With transition-state theory on rev-vdW-DF2//r2SCAN+rVV10, we obtain for the reaction O-H* + Ru(C6H6)(chd) → O-Ru(C6H6)(chd·H)* (Ru(C6H6)(chd) = (benzene)(1,3-cyclohexadiene)ruthenium) at a full inhibitor layer of bis(dimethylamino)dimethylsilane (bound by SiMe2(NMe2)2 + H* → SiC4H12N* + C2H7N; 2.1 per nm²), less one molecule per cell, on amorphous SiO2 surface bearing 4.1 OH groups per nm² (1.45 nm² cell, gas at 10 Pa) (remark: not checked against measurements; from a constrained structure, not a true saddle; one patch of a glass that a learned potential made; the reference layer relaxed to a lower form; the slab has a lower form; with estimated vibrations) a Arrhenius activation energy of the reaction from the adsorbed state (250 °C) of 1.89 eV, a log10 of the rate constant of the reaction from the adsorbed state in s⁻¹ (250 °C) of -5.7, a log10 of the reverse rate constant in s⁻¹ (250 °C) of 1.5 and a log10 of the forward rate per site in s⁻¹, ignoring the reverse reaction (250 °C) of -13.6.